{"formula": "Bi4(P2Se6)3", "sg": "P-1", "case": "Sb on Se's site, site 2i at 0.39 0.83 0.93", "xc": "r2SCAN+rVV10 with HSE06 band edges", "remark": "further charges may be stable", "zero phonon line (electron capture at charge 0) [eV]": 1.31, "relaxation energy (electron capture at charge 0) [eV]": 0.34, "mean phonon energy (electron capture at charge 0) [meV]": 17, "lower bound on the Huang Rhys factor (electron capture at charge 0)": 19.9, "classical barrier to nonradiative capture (electron capture at charge 0) [eV]": 0.69, "emission peak if radiative (electron capture at charge 0) [eV]": 0.97}
{"formula": "sinoite (disilicon dinitride oxide)", "case": "Va_Si", "xc": "HSE", "remark": "a lower state of v_Si(+1) may be missing; v_Si can rearrange into a lower defect", "net spin moment (charge +1) [μB]": 1}
{"formula": "quartz-type boron arsenate", "case": "(101̄0) slab, O termination above half a layer of O, B (out of BAs), As (out of BAs), half a layer of O, O and O, from the bulk band edges", "xc": "HSE", "electron affinity [eV]": 4.2}
{"formula": "monoclinic Cu₂CdSiSeS₃", "sg": "Cm, No. 8", "case": "Cr_Cu, at the chemical potential limit most favorable to the defect", "xc": "r2SCAN with HSE06 band edges", "remark": "further charges may be stable", "formation energy with Fermi level in mid gap [eV]": 1.44}
{"formula": "orthorhombic Cu₄Ge₃SiO₁₂", "sg": "Pmm2, No. 25", "xc": "r2SCAN+rVV10", "exfoliation energy [meV/Å²]": 42.7, "exfoliation energy [meV/atom]": 103, "layer step in vacuum level [eV]": 0.16, "layer thickness between outermost nuclei [Å]": 6.93}
{"formula": "YSi3", "sg": "I4/mmm", "case": "(101) surface, ending in half a plane of Si over Y", "xc": "r²SCAN", "work function [eV]": 4.1}
{"formula": "triclinic RbCON₄H", "sg": "P1̄, No. 2", "case": "(001) slab, 2 N termination above RbN", "xc": "r²SCAN", "outer atoms move out from slab middle (N) [Å]": -0.12}
{"formula": "IrTe6Br3", "sg": "R-3c", "case": "Cl on Br's site, in equilibrium with the phases into which the crystal would decompose", "xc": "r2SCAN+rVV10 with HSE06 band edges", "formation energy with Fermi level in mid gap [eV]": 0.10}
{"formula": "AlN", "case": "Au migration by the interstitial mechanism, wurtzite, charge -1", "xc": "HSE", "remark": "this method missed its lab check", "migration barrier (within the (0 0 1) plane) [eV]": 0.46}
{"formula": "cubic BAs", "sg": "F-43m", "case": "Be on B's site next to a vacancy of As", "xc": "r²SCAN", "remark": "Be_B–v_As(-1) can rearrange into a lower defect; Be_B–v_As can rearrange into a lower defect", "transition level above valence band (0/-1) [eV]": 0.76}
{"formula": "monoclinic zirconium oxide", "case": "Sr_Zr–Va_O center", "xc": "HSE", "remark": "the host may rearrange around Sr_Zr(0)", "binding energy (positive if they attract) (between neutral defects) [eV]": 6.82}
{"formula": "AgGaTeSe", "sg": "Cc", "case": "(11-1) surface, ending in Te over Ga, from the bulk band edges", "xc": "HSE", "ionization potential [eV]": 5.6}
{"formula": "Mg2Ga", "sg": "P-62c", "case": "(10-10) surface, ending in Mg over Mg and 2 Ga", "xc": "r²SCAN", "surface energy [J/m²]": 0.8}
{"formula": "tetragonal CuBe₂GaSe₄", "sg": "I4̄2m, No. 121", "case": "(110) slab, CuGaSe₂ termination above Be₂Se₂, from the bulk band edges", "xc": "HSE", "electron affinity [eV]": 3.0}
{"formula": "orthorhombic SrMgO₂", "sg": "Pnma, No. 62", "case": "(001) slab, O termination above SrMg", "xc": "r²SCAN", "filled surface states above valence top [eV]": 0.53, "empty surface states below conduction bottom [eV]": 0.46, "tensile surface stress averaged over directions [N/m]": -1.6}
{"formula": "zinc-blende BeSe", "sg": "F-43m", "case": "interstitial Se, in the growth that favours it most", "xc": "r2SCAN with HSE06 band edges", "formation energy with Fermi level at valence band top (charge +2) [eV]": 3.20, "formation energy with Fermi level at valence band top (charge +1) [eV]": 3.50, "formation energy with Fermi level at valence band top (charge 0) [eV]": 4.08, "formation energy with Fermi level at valence band top (charge -2) [eV]": 11.60}
{"formula": "α-NaFeO2", "sg": "R-3m", "case": "(10-17) surface, ending in half a plane of Na over O, from the bulk band edges", "xc": "HSE", "ionization potential [eV]": 4.8}
{"formula": "chalcopyrite AGS", "sg": "I4̄2d, No. 122", "case": "Mg_Ga", "xc": "r2SCAN with HSE06 band edges", "remark": "further charges may be stable", "unpaired electrons (charge 0)": 1, "unpaired electrons (charge -1)": 0.00}
{"formula": "cubic ScTiRu₂", "sg": "Fm3̄m, No. 225", "case": "(111) slab, half a layer of Ru termination above Ti and, on the other side, half a layer of Ru termination above Sc", "xc": "r²SCAN", "mean surface energy [J/m²]": 2.57, "mean tensile surface stress averaged over directions [N/m]": 2.0}
{"formula": "příbramite (copper antimony diselenide)", "sg": "Pnma, No. 62", "case": "Va_Se, 4c position, (x, y, z) = (0.12, 0.25, 0.32)", "xc": "r2SCAN+rVV10 with HSE06 band edges", "remark": "further charges may be stable", "emission width at 300 K (hole capture at charge +1) [eV]": 0.26}
{"formula": "monoclinic SrCaI₂Br₂", "sg": "C2/m, No. 12", "xc": "r2SCAN+rVV10", "exfoliation energy [meV/Å²]": 8.8, "exfoliation energy [meV/atom]": 51, "exfoliation energy from a better stacking [meV/Å²]": 9.6, "layer ionisation energy [eV]": 7.27}
{"formula": "triclinic C₄H₁₄F₂N₂O₁₀P₂U₂", "sg": "P1̄, No. 2", "case": "(001) slab, H (out of NHF) termination above NF (out of NHF) and H, from the bulk band edges", "xc": "r2SCAN+rVV10", "electron affinity [eV]": 3.8}
{"formula": "Y3Al5O12", "sg": "Ia-3d", "case": "Ag migration by the interstitial mechanism, garnet, charge +1", "xc": "r²SCAN", "migration barrier (in all three dimensions) [eV]": 0.58}
{"formula": "tetragonal YZnAsO", "sg": "P4/nmm, No. 129", "case": "O_As, at the chemical potential limit most favorable to the defect", "xc": "r2SCAN with HSE06 band edges", "formation energy with Fermi level in mid gap [eV]": 2.27}